According to r²SCAN, Hf solute at the Σ13 (320)/[001] symmetrical tilt grain boundary of fcc Cu (on the most open Cu site of the GB, 1 solute/0.69 nm²) (remark: this method missed its lab check) has a segregation energy from a substitutional site in bulk Cu (negative if bound) of -1.15 eV.

According to r²SCAN, Ge at the Cu/TiN coincidence phase boundary with (111) planes facing each other and Ti-terminated TiN (solute on an Cu site, 1.1 Å from the interface, 0.66 nm²/solute, 4:3 matched surface cells, rotated 30°, TiN strained by -2.4%/-2.4%) (remark: not checked against measurements; an idealized interface, with no sites tried inside the TiN) has a segregation energy from a substitutional site in bulk Cu (negative if bound) of -0.57 eV.

At the r²SCAN level, Ca at the coincidence interface between Cu(111) and bcc Ta(110) (occupying the Cu lattice site 3.1 Å from the boundary plane, 0.78 nm² of interface per impurity atom, 14:10 surface cell coincidence, in-plane misorientation 10.2°, Ta slab strained by 3.1% and -2.7%) (remark: not checked against measurements; an idealized interface, with no sites tried inside the Ta) shows a segregation energy from a substitutional site in bulk Cu (negative if bound) of -0.45 eV.